F8 Hg1 Sr3 in Pm3̄m was studied in B3LYP (remark: doubtful: it includes the strain energy of another functional's geometry), where its ΔH_mix relative to SrF₂ (Fm3̄m) and HgF₂ (Fm3̄m) equals 5.318 meV per atom.
F4 Hg1 Sr1 in P4/mmm was studied in DFT (PBEsol) (remark: doubtful: the cell and its end members may not have kept one structure), where its ΔH_mix relative to SrF₂ (Fm3̄m) and HgF₂ (Fm3̄m) equals 9.085 meV per atom.